First-principles data

According to PBE0-D3(BJ)/SMD//B3LYP-D4, the process SiHF2(SiH3) + NH2OH → SiHF2(ONH2) + SiH4 in the aqueous phase (undissociated molecules at 1 mol/L in pure water, no explicit solvent) (remark: checked against only a few measurements) has a reaction free energy at 25 °C of -96.1 kJ/mol.

According to DLPNO-CCSD(T)/CBS//B3LYP-D4 plus ωB97M-V/SMD solvation, HF + SiF3(OGa(OH)2(H2O)) → SiF4 + Ga(OH)3(H2O) (in water) (undissociated molecules at 1 mol/L in pure water, no explicit solvent) (remark: checked against only a few measurements; the continuum hydrates HF too weakly) has a reaction free energy at 25 °C of 6.3 kJ/mol.

According to ωB97M-V/C-PCM//B3LYP-D4, the process HOCl + SiH(OH)(GeH3)2 → HCl + SiH(OH)(GeH3)(OGeH3) in the aqueous phase (undissociated molecules at 1 mol/L in pure water, no explicit solvent) (remark: checked against only a few measurements) has a reaction free energy at 25 °C of -370.2 kJ/mol.

According to DLPNO-CCSD(T)/CBS//B3LYP-D4 plus ωB97M-V/SMD solvation, the aqueous reaction H3PO4 + [SiF3(OAl(OH)3)]⁻ → SiF3(OP(O)(OH)2) + [Al(OH)4]⁻ (undissociated molecules at 1 mol/L in pure water, no explicit solvent) (remark: checked against only a few measurements) has a reaction free energy at 25 °C of 65.2 kJ/mol.